DFT results

orthorhombic Ac3Al2Sn2 [Immm, no. 71] was studied in r2SCAN+rVV10, where its formation energy per atom equals -0.71 eV per atom.
hexagonal Mg2O8Sn3 [P63mc, no. 186] was studied in r2SCANh, where its static relative permittivity equals 8.8.
Within r2SCAN, a (10-10)-oriented trigonal CaO5Zn4 surface [P3m1, no. 156] is found to have an E_surf of 0.87 J/m².
Within HSE06, tetragonal Ag4O3 [I41/amd, no. 141] is found to have a formation energy per atom of 0.05 eV per atom.
Within r2SCAN, Pt5Ge [C2/m] is found to have a volume of 15.4 Å³/atom.
monoclinic Ca3LiNi [P21/m, no. 11] was studied in anisotropic Eliashberg theory in r2SCAN, where its anisotropic Eliashberg Tc (r2SCAN, with any spin-orbit correction) equals 0.0 K.
Within strained cells' stresses (r2SCAN), tetragonal magnesium germanium arsenide [I-42d, no. 122] is found to have a longitudinal modulus used as AMSET input of 99 GPa.
Cu2CdSiTeS3 [Pmn21] (temperature: 300) was studied in Boltzmann equation in r2SCAN, where its directionally averaged lattice thermal conductivity κL at 300 K from the r2SCAN phonon BTE equals 2.62 W/(m·K), its κ_lat along the lowest-conductivity axis (T = 300 K, r²SCAN) equals 2.18 W/(m·K), its ratio of the largest to the smallest principal lattice thermal conductivity at 300 K calculated with r2SCAN equals 1.34, its mean relative phonon linewidth at 300 K (r2SCAN) equals 3.4 % and its fractional contribution of intermode tunnelling to κph at T = 300 K from the phonon Boltzmann equation in r2SCAN equals 3.70 %.
Within r2SCAN, a (001)-oriented tetragonal MnMoTa4 surface [P4/mmm, no. 123] (no spin) is found to have a work function φ of 3.96 eV.
Within r2SCAN, the (10-13) surface of Hf2InN [P63/mmc] is found to have an E_surf of 1.68 J/m².
orthorhombic ClO8PPr4 [Pmn21, no. 31] was studied in r2SCAN+rVV10, where its formation energy per atom equals -3.45 eV per atom.
pseudobrookite magnesium dititanate was studied in r2SCAN, where its ε∞ (r2SCAN) equals 4.70.